{"formula": "Fr2TlRhF6", "sg": "No. 225", "case": "(1 1 0) face, 9.8 Å film", "xc": "hybrid DFT (HSE06)", "surface energy γ [J/m2]": 0.26}
{"formula": "SrPtAgGa2", "sg": "No. 129", "case": "(1 0 0) face, 4.4 Å film", "xc": "DFT (r2SCAN)", "surface energy γ [J/m2]": 0.93}
{"formula": "In2GeS", "sg": "No. 122", "case": "(1 1 0) face, 6.3 Å film", "xc": "WC", "remark": "doubtful: it includes the strain energy of another functional's geometry", "surface energy γ [J/m2]": 0.53}
{"formula": "CoNiCu2", "sg": "No. 187", "case": "(11-20) face, 3.7 Å film", "xc": "DFT (r2SCAN)", "surface energy γ [J/m2]": 2.14}
{"formula": "V5Cr", "sg": "P63/mmc", "case": "(10-10) surface, 4.3 Å film", "xc": "DFT (PBEsol)", "surface energy γ [J/m2]": 2.77}
{"formula": "VPd", "sg": "No. 129", "case": "(0 0 1) face, 11.9 Å film", "xc": "hybrid DFT (HSE06)", "remark": "doubtful: it includes the strain energy of another functional's geometry", "surface energy γ [J/m2]": 1.74}
{"formula": "ordered W0.5Mo0.5", "sg": "No. 38", "case": "(0 1 0) face, 6.7 Å film", "xc": "AM05", "remark": "doubtful: it includes the strain energy of another functional's geometry", "surface energy γ [J/m2]": 3.61}
{"formula": "W2RuSe4", "sg": "P-1", "case": "(010) surface, 13.2 Å film", "xc": "hybrid DFT (HSE06)", "surface energy γ [J/m2]": 0.30}
{"formula": "Ir3Co4", "sg": "R3m", "case": "(11-20) surface, 6.6 Å film", "xc": "DFT (r2SCAN)", "remark": "doubtful", "surface energy γ [J/m2]": 2.58}
{"formula": "SrRhNiGa2", "sg": "I-4m2", "case": "(100) surface, 6.2 Å film", "xc": "vdW-DF3-opt2", "remark": "doubtful: it includes the strain energy of another functional's geometry", "surface energy γ [J/m2]": 1.28}
{"formula": "Tl4InBr5", "sg": "I4/m", "case": "(110) surface, 14.6 Å film", "xc": "hybrid DFT (HSE06)", "surface energy γ [J/m2]": 0.08}
{"formula": "Zn2SeTe", "sg": "Cm", "case": "(010) surface, 10.4 Å film", "xc": "SG4", "remark": "doubtful: it includes the strain energy of another functional's geometry", "surface energy γ [J/m2]": 0.30}
{"formula": "VCoGe", "sg": "No. 62", "case": "(0 1 0) face, 7.3 Å film", "xc": "r2SCAN+rVV10", "remark": "doubtful: it includes the strain energy of another functional's geometry", "surface energy γ [J/m2]": 2.75}
{"formula": "CrB2", "sg": "No. 166", "case": "(11-20) face, 8.7 Å film", "xc": "DFT (PBEsol)", "surface energy γ [J/m2]": 3.67}
{"formula": "NiBi2O6", "sg": "No. 136", "case": "(0 0 1) face, 19.5 Å film", "xc": "hybrid DFT (HSE06)", "remark": "doubtful: it includes the strain energy of another functional's geometry", "surface energy γ [J/m2]": 1.54}
{"formula": "BaLa5Sb6", "sg": "No. 12", "case": "(0 1 0) face, 6.9 Å film", "xc": "MACE-MPA-0 (machine-learned potential)", "surface energy γ [J/m2]": 0.94}